DFT results

tetragonal MgCuZn2Se4 (magnesium copper zinc selenide) [I-42m, No. 121] by HISS -> volume 23.0 Å3/atom